1. In₂Ga₂As₃Sb (Fmm2): hybrid DFT (HSE06) calculated largest energy gap near the Fermi level 0.398 eV, calculated energy gap between occupied and unoccupied states 0.398 eV
2. LaAgCuGe2 (I-4m2): DFT-PBEsol calculated E_g 0.00 eV
3. TiNb (P4/mmm): PET-OMAD-S (machine-learned potential) (remark: doubtful: it relaxed to a cell whose proportions differ from the given one's by over 8%) cell volume per atom 16.8 Å³/atom
4. La₂STe₂ (Cmc2₁), point defect Bi_Te (10-fold site), 1 in 12: hybrid DFT (HSE06) energy of substitution 2.36 eV
5. Sr₂PtPd₃Ga₄ (P-4m2), point defect Pb_Ga (site 1 of 3), 1 in 16: DFT-PBEsol density of states within about 0.4 eV of the Fermi energy 0.510 states/eV per atom
6. scandium oxybromide (Pmmn), 2D form, 3 layers: r2SCAN+D3(BJ) electron effective mass m* 1.10 mₑ
7. Ta₄CuGa (P4/mcc), point defect W_Ta, 1 in 16: GAM energy of substitution 0.62 eV
8. Ir₃Ni(110) (Pmmm), 8.7 Å film: DFT-PBEsol work function 5.52 eV
9. TaMoC₂ (P-3m1): DFT (r2SCAN) a-axis length 3.015 Å, c lattice constant 5.631 Å
10. In₃Se₄ (R-3m), point defect Sr_In (3-fold site), 1 in 12: r2SCAN+D4 (remark: doubtful) energy of substitution -2.44 eV
11. L12 TaRh3 (Pm-3m), Al substituting for Rh, 16.7% Al: DFT (r2SCAN) avg. dopant–NN distance (12 neighbors) 2.746 Å, relative change in volume per atom 1.114 %
12. TaVSi2As2 (P4mm), neutral Ta-on-As antisite (next to 4 As, 4 Ta and 1 V), 24-atom cell, from the pure elements: hybrid DFT (HSE06) (remark: doubtful: it includes the strain energy of another functional's geometry) E_f 3.06 eV
13. Sc₃Mn₂IrSn₃ (Amm2): DFT (r2SCAN) formation energy per atom -0.60 eV per atom
14. lithium oxide (Fm-3m), point defect Cd_Li, 2.5% Cd: DFT-PBEsol cell spin magnetic moment 0.999 Bohr magnetons, maximum atom-resolved spin moment 0.172 Bohr magnetons
15. L12 Ni₃Ge, point defect Nb_Ge, 1 in 8: DFT-PBEsol energy of substitution 0.24 eV
16. Fe2Ni3Al3 (Amm2): DFT-PBEsol cell volume per atom 11.5 Å³/atom
17. AuSb₃Se₃ (P2₁/m), point defect Si_Sb (next to 2 Au and 3 Se), 1 in 12: OFR2 density of states within about 0.4 eV of the Fermi energy 0.342 states/eV per atom
18. Ti₂V₅W₅ (P3m1), neutral point defect v_Ti (14-fold site), 36-atom cell, from the pure elements: hybrid DFT (HSE06) (remark: doubtful: it includes the strain energy of another functional's geometry) E_f 3.37 eV
19. Ca₂PdCuAl₄ (Amm2): DFT-PBEsol density of states within about 0.4 eV of the Fermi energy 0.397 states/eV per atom
20. Pt₂PdSe₆ (P-31m): r2SCAN+D3(BJ) density of states within about 0.4 eV of the Fermi energy 0.261 states/eV per atom
21. NbIr (P4/mmm), point defect Y_Ir, 1 in 16: DFT (r2SCAN) density of states within about 0.4 eV of the Fermi energy 0.718 states/eV per atom
22. Ca₂Bi₂O₇ (Imma), point defect Sb_Bi (site 1 of 2), 1 in 8: MACE-MPA-0 (machine-learned potential) energy of substitution -2.36 eV
23. Hf₃CuZn₈ (Cm), neutral point defect V_Zn (site 2 of 4), 36-atom cell, from the pure elements: PET-OMAD-S (machine-learned potential) E_f 1.73 eV
24. Pt₁₀Se₁₅STe₄ (P1): r2SCAN+D3(BJ) a-axis length 7.570 Å, b 8.422 Å, c lattice constant 11.11 Å
25. RbZnP(11-20) (P-6m2), 12.2 Å film: DFT (r2SCAN) E_surf 0.46 J m⁻²
26. LaIr6Sn4 (P-6m2): DFT (r2SCAN) a-axis length 7.563 Å, c lattice constant 4.143 Å
27. Cr₃GaN (R-3m), point defect Si_Ga, 1 in 7: SevenNet-l3i5 (machine-learned potential) energy of substitution -0.97 eV
28. Co₈LiZn₃Ge₄ (I4/mmm): DFT-PBEsol isotropic aggregate V_P 5.652 km s⁻¹, isotropic aggregate V_S 2.995 km s⁻¹, Debye temperature from elastic constants 443.8 K
29. MgHfPt14 (P4/mmm), neutral Pt vacancy (site 4 of 5), 32-atom cell, from the pure elements: hybrid DFT (HSE06) (remark: doubtful: it includes the strain energy of another functional's geometry) E_f 1.40 eV
30. CaCu₂Si(10-10) (R-3m), 3.5 Å film: SCAN+rVV10 (remark: doubtful) work function 3.24 eV
31. In₂GaAs₃ (C222₁): DFT (r2SCAN) calculated E_g 0.32 eV
32. AgTl₂VCl₆, thin film exposing the (10-10) face, about 12 Å thick (on the ordered crystal's own axes), with I for the outermost Cl: DFT (r2SCAN) electron affinity (EA) 5.16 eV